orthorhombic SiTi (Cmmm), at p = 7.5 GPa
functional: PBEsol
volume: 13.4 Å³ per atom

monoclinic HfO4Ti (Cm), uniaxial [010] strain of -2%
functional: PBE
remark: doubtful
mean electron mass: 3.59 electron masses